* Rh<sub>2</sub>AsO<sub>6</sub> [P4<sub>2</sub>/mnm]: DFT (r2SCAN) Curie point temperature 86 K, T<sub>MF</sub> 146 K, θ<sub>CW</sub> 146 K, spin wave (SW) bandwidth W<sub>SW</sub> 374 meV